crystal & theory & result \\
\hline
W(100) [Im3̄m]/cubic SrTl(100) stack, fit 2 & r2SCAN+rVV10 & work of separation 2.78 J m-2; closest atomic contact across the interface 2.81 Å; work function difference (W minus SrTl) 0.520 eV \\
cubic Na₂O(111)/hexagonal WSe₂(0001) stack & r2SCAN+rVV10 & work of separation 0.319 J m-2; closest atomic contact across the interface 3.06 Å; interfacial dipole energy -1.04 eV \\